Within r2SCAN+D3(BJ)-ATM, SrPtSeO6 in P312 (remark: without LO-TO splitting) is found to have a top zone-centre optical mode of 711 cm^-1.

Within SCAN, TiCu₄Se₄ in I4̄2m (remark: doubtful: it includes the strain energy of another functional's geometry) is found to have a formation energy per atom of -0.54 eV per atom.

Within r2SCAN+D3(BJ), rhombohedral selenium in R3̄ (at 2 GPa) is found to have a minimum optical phonon frequency ω_min at the Γ point (imaginary modes negative) of 85.04 cm^-1.

Al₃Cu₂Ti in Pm was studied in DFT (PBEsol) (remark: without LO-TO splitting), where its top zone-centre optical mode equals 416 cm^-1.

Within DFT-LDA, InNaCs₂Br₂Cl₄ in I4/mmm is found to have a formation energy per atom of -1.85 eV per atom.

Within DD-RSH-CAM, SnMgK₂Se₄ in I4̄ is found to have a computed band-gap energy of 3.56 eV.

Within DFT (PBEsol), CuPt₂B in P3̄m1 is found to have a ρ_calc of 14.91 g/cm3, an average nearest-neighbor distance of 2.263 angstrom, a cell parameter a of 3.266 angstrom, a length of lattice vector c of 5.599 angstrom and a ⟨dNN⟩ (Cu site, 6-fold coordination) of 2.568 angstrom.

Within HSE12s, TlNa₂PSe₄ in I4̄2m (remark: doubtful) is found to have a hole effective mass mh* harmonically averaged over directions of 0.693 mₑ.